First-principles data

[effective-mass theory with HSE06 parameters and dopant level, in ionisation statistics] silicon containing 3.5×10¹³ gallium atoms/cm³ and strained by +0.42%: freeze-out temperature = 57.5 K
[effective-mass theory with HSE06 parameters and dopant level, in ionisation statistics] GaAs:Hg ([Hg] = 1.5×10¹⁴ cm⁻³, ε = +0.6%): freeze-out temperature = 51.3 K